Simulation summary

* cubic Sc2O3, Sc-site Mo, at the 8a Wyckoff position with 6 O nearest neighbours, average distance 2.12 Å: r2SCAN with HSE06 band edges (remark: less sure for a partly filled d or f shell; a charge may not be stable; the host's gap may be too narrow) charge-state transition level (-1/-2) referenced to the VBM 5.67 eV, charge-state transition level (-1/-2) under the CBM 0.03 eV
* Al2SbAs [P-4m2], Pd on Al's site, an ordered alloy: HSE06 (remark: spin-orbit coupling matters here, and is left out; less sure for a partly filled d or f shell) charge-state transition level (+1/0) referenced to the VBM 0.26 eV, charge-state transition level (+1/0) under the CBM 1.08 eV, charge-state transition level (0/-1) referenced to the VBM 0.73 eV, charge-state transition level (0/-1) under the CBM 0.61 eV
* ferroelectric orthorhombic HfO2, Hf-site La next to Hf-site Ta, ground-state structure at each charge state q: HSE06 (remark: not checked against measurements) charge-state transition level (-1/-3) referenced to the VBM 5.25 eV, shift per unit pressure of the (-1/-3) defect level measured from the valence band edge, ET − EV 15 meV/GPa, ∂(E_CBM − ε(-1/-3))/∂P -7 meV/GPa
* rutile (TiO2), Ti-site Cr, net magnetization 0 μB (q = +2), 1 μB (q = +1): r2SCAN (remark: depends on the cell's size; the host itself traps this carrier about as well; this method missed its lab check) charge-state transition level (+2/+1) referenced to the VBM 0.29 eV, charge-state transition level (+2/+1) under the CBM 1.93 eV